DFT results

Q: What does HSE06 on r2SCAN geometries give for an O atom (bonded to 3 In and 1 Ga; 3.57 Å from the defect) at an O vacancy holding one H (charge +1; as H on metal; the missing O was bonded to 1 In, 1 Ga and 1 Zn; nearest metals Ga at 2.0 Å, In at 2.3 Å, Zn at 2.5 Å, Ga at 2.8 Å and Ga at 3.2 Å) in InGaZnO4 in the amorphous state (remark: such values missed their lab check; a learned potential made the glass)?
A: The quadrupole coupling C_Q of ¹⁷O is 2.30 MHz.